First-principles data

Task: estimate the HSE06 hybrid DFT result for a neutral Oᵢ center in MgCd₃Sn₂O₈ in Pm, No. 6 (56-atom cell).
Answer: largest displacement of a host atom 0.668 angstrom